spinel ZnGa2O4 (Fd-3m) was studied in G₀W₀@r2SCAN, before the exciton, where its computed QP gap Eg (G₀W₀, no e–h interaction) equals 4.96 eV.
Within G₀W₀@r2SCAN, before the exciton, rhombohedral Sc₃GaO₆ (R3̄) is found to have a computed QP gap Eg (G₀W₀, no e–h interaction) of 7.14 eV.
monoclinic YAsO₃ (P2₁/m) was studied in G₀W₀@r2SCAN, before the exciton, where its computed QP gap Eg (G₀W₀, no e–h interaction) equals 4.47 eV.
Within G₀W₀@r2SCAN, before the exciton, SrCaMgSi2O7 (P21) is found to have a computed QP gap Eg (G₀W₀, no e–h interaction) of 7.76 eV.
Within G₀W₀@r2SCAN, before the exciton, SrAlTaO5 (C2/c) is found to have a computed QP gap Eg (G₀W₀, no e–h interaction) of 6.32 eV.
Within G₀W₀@r2SCAN, before the exciton, orthorhombic SrZnO₂ (Pnma) is found to have a computed QP gap Eg (G₀W₀, no e–h interaction) of 4.47 eV.
monoclinic Mg₂TeO₅ (C2/c) was studied in G₀W₀@r2SCAN, before the exciton, where its computed QP gap Eg (G₀W₀, no e–h interaction) equals 5.60 eV.
Within G₀W₀@r2SCAN, before the exciton, MgHfO3 (R3c) is found to have a computed QP gap Eg (G₀W₀, no e–h interaction) of 7.67 eV.
half-Heusler YPdBi (F-43m) was studied in G₀W₀@r2SCAN, before the exciton, where its computed QP gap Eg (G₀W₀, no e–h interaction) equals 0.18 eV.
Within G₀W₀@r2SCAN, before the exciton, monoclinic SiS₂ (P2₁/c) is found to have a computed QP gap Eg (G₀W₀, no e–h interaction) of 4.87 eV.
Within G₀W₀@r2SCAN, before the exciton, monoclinic LaAsO₃ (P2₁/m) is found to have a computed QP gap Eg (G₀W₀, no e–h interaction) of 4.88 eV.
Ag(SO2)(AsF6) (P21/c) was studied in G₀W₀@r2SCAN, before the exciton, where its computed QP gap Eg (G₀W₀, no e–h interaction) equals 6.49 eV.
Within G₀W₀@r2SCAN, before the exciton, β-Al₂TiO₅ (Cmcm) is found to have a computed QP gap Eg (G₀W₀, no e–h interaction) of 5.73 eV.
Within G₀W₀@r2SCAN, before the exciton, cubic HgCd₃Se₄ (P4̄3m) is found to have a computed QP gap Eg (G₀W₀, no e–h interaction) of 1.14 eV.
Within G₀W₀@r2SCAN, before the exciton, cubic Mg₃NF₃ (Pm3̄m) is found to have a computed QP gap Eg (G₀W₀, no e–h interaction) of 7.11 eV.
Within G₀W₀@r2SCAN, before the exciton, huanzalaite (MgWO₄) is found to have a computed QP gap Eg (G₀W₀, no e–h interaction) of 5.41 eV.